DFT results

crystal, space group, functional, formation enthalpy [eV atom⁻¹]
MnIr7, No. 225, r2SCAN, -0.15
Mg31Ru32AsP32, No. 8, r2SCAN, -0.68
AgSc5S8, C2/m, r2SCAN, -1.93
wolframite indium niobate, -, r2SCAN, -2.51